Computed values

Calculations on L1_2-ordered Pd3Ti with Ti richness of 0.35 with our DFT code (PBE, five facets) yield an avg. surface energy of 1.45 J m⁻² and an average surface stress of 0.795 N/m.
Calculations on the AgMg (B2) system at a degree of Mg richness of 0.5 with Quantum ESPRESSO (PBE, unrelaxed) yield an avg. surface energy of 0.833 J m⁻², a {100} area fraction of 18.8 % and a proportion of the predominant facets of 80.7 %.
Calculations on the TiOs (B2) system at a degree of Os richness of 0.5 with GGA-PBE yield an avg. surface energy of 2.59 J m⁻², a work function variability of 362 meV and an average surface stress of 2.14 N/m.
With VASP (PBEsol), we obtain for Ir3V (L12) at V richness 0 an avg. surface energy of 2.50 J m⁻², a work function variability of 110 meV and an average surface stress of 2.32 N/m.